- substrate-free Hf<sub>0.5</sub>Zr<sub>0.5</sub>O<sub>2</sub> film with a thickness of 8 cation layers, cut parallel to the (011) plane of the polar Pca21 crystal, polar axis: c, ordering: alternate Hf/Zr planes, surface substitution: O → NH, count on each face: 1 per 37 Å² cell: one-shot HSE06 on r2SCAN+rVV10 orbitals and geometries (remark: not checked against measurements; it may have no barrier to the lower form; sensitive to the arrangement of H; only metastable; the k-mesh can miss a band edge) electron affinity χ of the positively poled surface, referenced to the bulk conduction band minimum 0.55 eV, electron affinity from the bulk CBM at the negative polar surface 1.68 eV